formula, symmetry, case, functional, remark, E_surf [J m-2]
iridium telluride IrTe₅, "C2/m, no. 12", "(010) slab, 8.1 Å slab", r²SCAN, -, 0.57
La-Au compound La₂Au, "Pnma, no. 62", "(001) slab, 18.8 Å slab", HSE, doubtful: it includes the strain energy of another functional's geometry, 0.82